Computed values

* a Ge vacancy near the interface of SiO2 on Si0.5Ge0.5(001) strained to Si, 9.1 Å into the Si0.5Ge0.5 from interface 2, at a site bonded to 2 Ge + 2 Si: DFT-HSE06 (remark: one site in one model; a nearby site is lower; a lower state of another sort isn't counted; not converged with the cell's size; this method missed its lab check; includes rebonding) Franck–Condon (vertical) charge transition level, -1 → -2, above the Si0.5Ge0.5 valence band edge 0.70 eV, reorganisation energy released in charge state -2 after vertical charge transition from -1 0.19 eV, Franck–Condon (vertical) charge transition level, -2 → -1, above the Si0.5Ge0.5 valence band edge 0.14 eV, reorganisation energy released in charge state -1 after vertical charge transition from -2 0.36 eV, total mass-weighted displacement, -1/-2 9.4 amu^½ Å